DFT results

DD-PBE0 on HSE06 geometries run on 4H-SiC in P63mc, no. 186, arsenic–magnesium defect pair (As_Si–Mg_Si), 4H polytype, charge 0, spin 1/2, on the quasi-cubic site of Si and the quasi-cubic site of Si, about C1 symmetry, nucleus: Si with 4 C at 1.85 to 1.89 Å, 1.85 Å from the atom with the most spin, the lower in isotropic coupling's size of 2 such finished: atomic spin population (Voronoi partitioning) = 0.004 electrons
DD-PBE0 on HSE06 geometries run on hexagonal La2O3 in P-3m1, no. 164, lanthanum-site scandium, charge +1, spin 1/2, about Cs symmetry, nucleus: Sc with 4 O at 1.99 to 2.02 Å, part of the defect, 3.15 Å from the atom with the most spin finished: atomic spin population (Voronoi partitioning) = -0.009 electrons
HSE06 run on HfO2 in Pca21, Sc on Hf's site, charge +1, spin 1, about C1 symmetry, nucleus: Sc with 7 O at 2.08 to 2.28 Å, part of the defect, 2.15 Å from the atom with the most spin (remark: a lower, rearranged state exists; the electron may be partly the host's own) finished: atomic spin population (Voronoi partitioning) = -0.018 electrons, PAW-sphere s spin population of the atom = -0.002 electrons, PAW-sphere p spin population of the atom = -0.004 electrons, d-orbital spin population in the atom's PAW sphere = -0.019 electrons
PBEsol on HSE06 geometries run on ordered Hf0.5Zr0.5O2 in Pc, no. 7, strontium–vacancy defect pair (Sr_Hf–V_O), polar orthorhombic phase, Hf and Zr in alternate (001) planes, charge -1, spin 1/2, on the O site with 2 Hf and 1 Zr at a mean 2.11 Å, about C1 symmetry, nucleus: Hf with 6 O at 2.03 to 2.22 Å, 3.59 Å from the atom with the most spin finished: atomic spin population (Voronoi partitioning) = 0.156 electrons
r2SCAN on HSE06 geometries run on monoclinic Ga2O3, oxygen-site tellurium, charge +1, spin 1/2, on the O site with 3 Ga at a mean 1.91 Å, about Cs symmetry, nucleus: Te with 4 Ga at 2.51 to 3.11 Å and 2 O at 2.74 Å, part of the defect and with the most spin (remark: this charge is never the stable one) finished: atomic spin population (Voronoi partitioning) = 0.534 electrons
DD-PBE0 on HSE06 geometries run on GaAs, silicon–zinc defect pair (Si_As–Zn_Ga), charge -1, spin 1/2, about C3v symmetry, nucleus: Ga with 4 As at 2.45 to 2.46 Å, 6.18 Å from the atom with the most spin, mean of 3 alike finished: atomic spin population (Voronoi partitioning) = 0.015 electrons
PBEsol on HSE06 geometries run on monoclinic ZrO2, gallium–titanium defect pair (Ga_Zr–Ti_Zr), charge 0, spin 1/2, about C1 symmetry, nucleus: Zr with 7 O at 2.05 to 2.23 Å, 2.15 Å from the atom with the most spin (remark: a lower, rearranged state exists) finished: atomic spin population (Voronoi partitioning) = -0.014 electrons
r2SCAN on HSE06 geometries run on beta-Si3N4, carbon–hafnium defect pair (C_Si–Hf_Si), charge +1, spin 1/2, about C1 symmetry, nucleus: C with 3 N at 1.34 to 1.39 Å, part of the defect, 2.67 Å from the atom with the most spin finished: atomic spin population (Voronoi partitioning) = 0.000 electrons